With GLLB-SC, we obtain for I2Br (#5) (under uniaxial strain of +1% in the [100] direction) (remark: doubtful) a directionally averaged hole effective mass (harmonic mean) of 1.029 m₀.
With GGA-PBEsol, we obtain for potassium nickel palladium sulfide (K4NiPdS4) (#12) (remark: doubtful) a directionally averaged hole effective mass (harmonic mean) of 2.686 m₀.
Calculations on Mg2SiTe4 (I-42m) with GGA-PBEsol (remark: doubtful) yield a directionally averaged hole effective mass (harmonic mean) of 0.578 m₀.
With r²SCAN, we obtain for strontium aluminum tin oxide (SrAl2SnO6) (#155) (remark: doubtful) a directionally averaged hole effective mass (harmonic mean) of 2.175 m₀.
With HISS+SOC, we obtain for RnF3 (#14) (remark: doubtful) a directionally averaged hole effective mass (harmonic mean) of 8.830 m₀.
Calculations on thallium manganese fluoride (Tl2MnF6) (#164) with AM05 yield a directionally averaged hole effective mass (harmonic mean) of 2.041 m₀ and a maximum local spin moment of 2.701 μB.
With GGA-PBEsol, we obtain for MgGeF6 (P-31c) (remark: doubtful) a directionally averaged hole effective mass (harmonic mean) of 7.877 m₀.
With HSE06+D3(BJ), we obtain for C6N6O3 (#4) ((001) biaxial strain, ε = +0.75%) (remark: doubtful) a directionally averaged hole effective mass (harmonic mean) of 6.130 m₀.
Calculations on cesium scandium sulfide (CsScS2) (#166) with r²SCAN yield a directionally averaged hole effective mass (harmonic mean) of 0.540 m₀.
Calculations on GaBN2 (P-6m2) with LDA (remark: doubtful: it relaxed to a cell whose proportions differ from the given one's by over 8%) yield a directionally averaged hole effective mass (harmonic mean) of 0.559 m₀.
With rVV10, we obtain for C4H5IN2O (#2) ((010) biaxial strain, ε = -3%) a directionally averaged hole effective mass (harmonic mean) of 2.725 m₀, a strain energy of 2.258 meV atom⁻¹ and an average in-plane stress (σxx + σyy)/2 (tensile > 0) of -1.104 GPa.
Calculations on TlInMnSnI6 (#146) with LAK yield a directionally averaged hole effective mass (harmonic mean) of 0.547 m₀ and a maximum local spin moment of 4.470 μB.
Calculations on Cs2LiCoC6N6 (Fm-3m) with AK13 yield a directionally averaged hole effective mass (harmonic mean) of 5.665 m₀.
Calculations on PbZn3S2Se2 (#35) with HLE17 yield a directionally averaged hole effective mass (harmonic mean) of 1.018 m₀.
Calculations on SrMg2Sb2O8 (#147) (constrained to the SrMg2P2O8 lattice) with HSE (remark: doubtful) yield a directionally averaged hole effective mass (harmonic mean) of 4.853 m₀.
With r²SCAN, we obtain for lithium beryllium tin selenide (Li2BeSnSe4) (#82) (at p = 1.5 GPa) a directionally averaged hole effective mass (harmonic mean) of 0.542 m₀.
Calculations on Li14P2N6O3 (#147) ((0001) biaxial strain, ε = -2.4%) with TPSS yield a directionally averaged hole effective mass (harmonic mean) of 2.130 m₀.
With PBEsol+D3(BJ), we obtain for C5N4 (#161) (remark: doubtful) a directionally averaged hole effective mass (harmonic mean) of 2.731 m₀.
With BEEF-vdW, we obtain for NaSrGeNbO6 (#216) (remark: doubtful) a directionally averaged hole effective mass (harmonic mean) of 1.439 m₀.
With GGA-PBEsol, we obtain for calcium titanium lead oxide (CaTiPb2O6) (#99) (constrained to the BaTiPb2O6 lattice) a directionally averaged hole effective mass (harmonic mean) of 0.804 m₀.
With HSE, we obtain for CsTaAs2O8 (#12) (+1% biaxial (010) strain at constant perpendicular cell length) (remark: doubtful) a directionally averaged hole effective mass (harmonic mean) of 4.278 m₀.
Calculations on barium zirconium hafnium oxide (BaZrHf2O7) (#5) with SCAN+rVV10 yield a directionally averaged hole effective mass (harmonic mean) of 2.018 m₀.
Calculations on HfW2Se8 (P-3m1) with r²SCAN+D3(BJ) yield a directionally averaged hole effective mass (harmonic mean) of 0.559 m₀.
With r²SCAN, we obtain for monoclinic aluminum orthoniobate (#12) (under uniaxial strain of +1.5% in the [010] direction) (remark: doubtful) a directionally averaged hole effective mass (harmonic mean) of 3.071 m₀.